low-density non-crystalline InGaZnO4 (mass density 4.75 g/cm³), O atom (bonded to 1 In and 2 Ga; 3.09 Å from the defect) at an O vacancy holding one H (charge -1; as H on metal; the missing O was bonded to 2 In and 1 Ga; nearest metals Ga at 1.9 Å, In at 2.0 Å, In at 2.2 Å, Zn at 3.3 Å and Zn at 3.4 Å) by LAK on r2SCAN geometries (remark: such values missed their lab check; a learned potential made the glass; the structure isn't a minimum in HSE06; metals trap two of the electrons, and in HSE06 such forms are almost never as stable as charge +1) → nuclear quadrupole coupling constant C_Q of ¹⁷O 4.69 MHz